Computed values

- Lu<sub>2</sub>Fe<sub>4</sub>GeSiC<sub>2</sub> in #38, element: C, hole: whole: r2SCAN, with a whole hole cross-section at the first peak of the C K edge with a whole hole 1.921 Mb